Within ωB97M-V//PBE0-D3(BJ), the gas-phase reaction CoCp(C4H6) → Co(C4H6) + Cp (C4H6: butadiene) (remark: not checked against measurements; unsure, as CCSD(T) disagrees; a ground state's spin is unsure) is found to have a bond dissociation energy at 298 K (as an enthalpy) of 382.4 kJ mol⁻¹, a reaction Gibbs free energy at 298 K and 1 bar of 317 kJ mol⁻¹, a reaction Gibbs free energy at 500 K and 1 bar of 272 kJ mol⁻¹ and a reaction Gibbs free energy at 700 K and 1 bar of 227 kJ mol⁻¹.
the gas-phase reaction SeCl(NEtMe) → SeCl + NEtMe was studied in PBE0-D3(BJ) (remark: not checked against measurements), where its bond dissociation energy at 298 K (as an enthalpy) equals 224.0 kJ mol⁻¹ and its entropy of reaction at 298 K and 1 bar equals 171 J/(mol K).
the gas-phase reaction InCl2(OPh) → InCl2 + OPh was studied in ωB97M(2)//PBE0-D3(BJ) (remark: not checked against measurements), where its bond dissociation energy at 298 K (as an enthalpy) equals 226.9 kJ mol⁻¹.
the gas-phase reaction GeH3(OH) → GeH3 + OH was studied in r²SCAN-D4//PBE0-D3(BJ) (remark: not checked against measurements), where its bond dissociation energy at 298 K (as an enthalpy) equals 399.0 kJ mol⁻¹.
the gas-phase reaction SiH3(NiPr2) → SiH2(NiPr2) + H was studied in ωB97M-V//PBE0-D3(BJ), where its bond dissociation energy at 298 K (as an enthalpy) equals 374.4 kJ mol⁻¹, its reaction Gibbs free energy at 298 K and 1 bar equals 340 kJ mol⁻¹, its reaction Gibbs free energy at 500 K and 1 bar equals 316 kJ mol⁻¹ and its reaction Gibbs free energy at 700 K and 1 bar equals 291 kJ mol⁻¹.
Within ωB97M(2)//PBE0-D3(BJ), the gas-phase reaction ZrCp(NEtMe)3 → ZrCp(NEtMe)2 + NEtMe (remark: not checked against measurements) is found to have a bond dissociation energy at 298 K (as an enthalpy) of 348.5 kJ mol⁻¹.
Within r²SCAN-D4//PBE0-D3(BJ), the gas-phase reaction Fe(CO)4(NCMe) → Fe(CO)3(NCMe) + CO (NCMe: acetonitrile) (remark: this method missed its lab check; a ground state's spin is unsure) is found to have a bond dissociation energy at 298 K (as an enthalpy) of 138.7 kJ mol⁻¹.
the gas-phase reaction Cr(Me-amd)3 → Cr(Me-amd)2 + Me-amd (Me-amd: N,N'-dimethylacetamidinato) was studied in ωB97M-V//PBE0-D3(BJ) (remark: not checked against measurements), where its bond dissociation energy at 298 K (as an enthalpy) equals 269.3 kJ mol⁻¹, its reaction Gibbs free energy at 298 K and 1 bar equals 219 kJ mol⁻¹, its reaction Gibbs free energy at 500 K and 1 bar equals 181 kJ mol⁻¹ and its reaction Gibbs free energy at 700 K and 1 bar equals 142 kJ mol⁻¹.
Within PBE0-D3(BJ), the gas-phase reaction GeH3(OEt) → GeH2(OEt) + H is found to have a bond dissociation energy at 298 K (as an enthalpy) of 332.5 kJ mol⁻¹ and an entropy of reaction at 298 K and 1 bar of 122 J/(mol K).
Within ωB97M-V//PBE0-D3(BJ) in PySCF, the gas-phase reaction Lu(NH2)3 → Lu(NH2)2 + NH2 (remark: not checked against measurements) is found to have a bond dissociation energy at 298 K (as an enthalpy) of 409.2 kJ mol⁻¹.
Within ωB97M-V//PBE0-D3(BJ), the gas-phase reaction Cu(iPrCp) → Cu + iPrCp (remark: not checked against measurements) is found to have a bond dissociation energy at 298 K (as an enthalpy) of 223.1 kJ mol⁻¹, a reaction Gibbs free energy at 298 K and 1 bar of 182 kJ mol⁻¹, a reaction Gibbs free energy at 500 K and 1 bar of 154 kJ mol⁻¹ and a reaction Gibbs free energy at 700 K and 1 bar of 125 kJ mol⁻¹.
Within ωB97M(2)//PBE0-D3(BJ), the gas-phase reaction Ir(dmap)3 → Ir(dmap)2 + dmap (dmap: 1-dimethylamino-2-propoxo) (remark: not checked against measurements; the functionals disagree widely) is found to have a bond dissociation energy at 298 K (as an enthalpy) of 251.7 kJ mol⁻¹.
the gas-phase reaction GaCpMe2 → GaMe2 + Cp was studied in r²SCAN-D4//PBE0-D3(BJ) (remark: not checked against measurements), where its bond dissociation energy at 298 K (as an enthalpy) equals 278.2 kJ mol⁻¹.
Within ωB97M-V//PBE0-D3(BJ), the gas-phase reaction Ba(EtCp)2 → Ba(EtCp) + EtCp (remark: not checked against measurements) is found to have a bond dissociation energy at 298 K (as an enthalpy) of 381.8 kJ mol⁻¹, a reaction Gibbs free energy at 298 K and 1 bar of 321 kJ mol⁻¹, a reaction Gibbs free energy at 500 K and 1 bar of 277 kJ mol⁻¹ and a reaction Gibbs free energy at 700 K and 1 bar of 233 kJ mol⁻¹.
Within r²SCAN-D4//PBE0-D3(BJ), the gas-phase reaction HfI(NMe2)3 → Hf(NMe2)3 + I (remark: not checked against measurements) is found to have a bond dissociation energy at 298 K (as an enthalpy) of 396.9 kJ mol⁻¹.
the gas-phase reaction AlCl2(acac) → AlCl2 + acac (acac: acetylacetonato) was studied in CCSD(T)//PBE0-D3(BJ) (remark: not checked against measurements), where its bond dissociation energy at 298 K (as an enthalpy) equals 586.2 kJ mol⁻¹.
the gas-phase reaction Hf(NMe2)3(hfac) → Hf(NMe2)3 + hfac (hfac: hexafluoroacetylacetonato) was studied in r²SCAN-D4//PBE0-D3(BJ) (remark: not checked against measurements), where its bond dissociation energy at 298 K (as an enthalpy) equals 539.6 kJ mol⁻¹.
Within PBE0-D3(BJ), the gas-phase reaction SnH3(hmds) → SnH3 + hmds (hmds: bis(trimethylsilyl)amido) (remark: not checked against measurements) is found to have a bond dissociation energy at 298 K (as an enthalpy) of 322.2 kJ mol⁻¹ and an entropy of reaction at 298 K and 1 bar of 189 J/(mol K).
the gas-phase reaction SH2 → SH + H was studied in ωB97M-V//PBE0-D3(BJ) (remark: not checked against measurements), where its bond dissociation energy at 298 K (as an enthalpy) equals 381.2 kJ mol⁻¹, its reaction Gibbs free energy at 298 K and 1 bar equals 350 kJ mol⁻¹, its reaction Gibbs free energy at 500 K and 1 bar equals 328 kJ mol⁻¹ and its reaction Gibbs free energy at 700 K and 1 bar equals 305 kJ mol⁻¹.
Within r²SCAN-D4//PBE0-D3(BJ), the gas-phase reaction Sn(iPrCp)2 → Sn(iPrCp) + iPrCp (remark: not checked against measurements) is found to have a bond dissociation energy at 298 K (as an enthalpy) of 250.0 kJ mol⁻¹.
the gas-phase reaction Si(NMe2)3(dmae) → Si(NMe2)3 + dmae (dmae: 2-dimethylaminoethoxo) was studied in r²SCAN-D4//PBE0-D3(BJ) (remark: not checked against measurements), where its bond dissociation energy at 298 K (as an enthalpy) equals 442.8 kJ mol⁻¹.
the gas-phase reaction Hf(OMe)4(thf) → Hf(OMe)4 + THF (thf: tetrahydrofuran) was studied in ωB97M(2)//PBE0-D3(BJ) (remark: not checked against measurements), where its bond dissociation energy at 298 K (as an enthalpy) equals 56.6 kJ mol⁻¹.
Within ωB97M(2)//PBE0-D3(BJ), the gas-phase reaction MoMe5 → MoMe4 + Me is found to have a bond dissociation energy at 298 K (as an enthalpy) of 142.3 kJ mol⁻¹.
Within CCSD(T)//PBE0-D3(BJ), the gas-phase reaction In(NH2)2(NMe2) → In(NH2)(NMe2) + NH2 (remark: not checked against measurements) is found to have a bond dissociation energy at 298 K (as an enthalpy) of 298.8 kJ mol⁻¹.
the gas-phase reaction SiMe3(CH2SiMe3) → SiMe3 + CH2SiMe3 was studied in ωB97M-V//PBE0-D3(BJ), where its bond dissociation energy at 298 K (as an enthalpy) equals 394.0 kJ mol⁻¹, its reaction Gibbs free energy at 298 K and 1 bar equals 332 kJ mol⁻¹, its reaction Gibbs free energy at 500 K and 1 bar equals 289 kJ mol⁻¹ and its reaction Gibbs free energy at 700 K and 1 bar equals 246 kJ mol⁻¹.
Within PBE0-D3(BJ), the gas-phase reaction PCl2 → PCl + Cl is found to have a bond dissociation energy at 298 K (as an enthalpy) of 329.2 kJ mol⁻¹ and an entropy of reaction at 298 K and 1 bar of 115 J/(mol K).
Within r²SCAN-D4//PBE0-D3(BJ), the gas-phase reaction Ge(nBu)Cl3 → GeCl3 + nBu is found to have a bond dissociation energy at 298 K (as an enthalpy) of 290.1 kJ mol⁻¹.
the gas-phase reaction TaCl3(NMe2)2 → TaCl3(NMe2) + NMe2 was studied in ωB97M-V//PBE0-D3(BJ) (remark: not checked against measurements), where its bond dissociation energy at 298 K (as an enthalpy) equals 288.0 kJ mol⁻¹, its reaction Gibbs free energy at 298 K and 1 bar equals 229 kJ mol⁻¹, its reaction Gibbs free energy at 500 K and 1 bar equals 189 kJ mol⁻¹ and its reaction Gibbs free energy at 700 K and 1 bar equals 150 kJ mol⁻¹.
the gas-phase reaction AlBr3(NCMe) → AlBr3 + MeCN (NCMe: acetonitrile) was studied in ωB97M-V//PBE0-D3(BJ) (remark: this method missed its lab check), where its bond dissociation energy at 298 K (as an enthalpy) equals 112.0 kJ mol⁻¹, its reaction Gibbs free energy at 298 K and 1 bar equals 69 kJ mol⁻¹, its reaction Gibbs free energy at 500 K and 1 bar equals 37 kJ mol⁻¹ and its reaction Gibbs free energy at 700 K and 1 bar equals 6 kJ mol⁻¹.
the gas-phase reaction MgCp(NHMe) → MgCp + NHMe was studied in CCSD(T)//PBE0-D3(BJ) (remark: not checked against measurements), where its bond dissociation energy at 298 K (as an enthalpy) equals 311.1 kJ mol⁻¹.
the gas-phase reaction GeMe3F → GeMe3 + F was studied in r²SCAN-D4//PBE0-D3(BJ), where its bond dissociation energy at 298 K (as an enthalpy) equals 553.9 kJ mol⁻¹.
Within ωB97M(2)//PBE0-D3(BJ), the gas-phase reaction PH2(OEt) → PH2 + OEt (remark: not checked against measurements) is found to have a bond dissociation energy at 298 K (as an enthalpy) of 338.0 kJ mol⁻¹.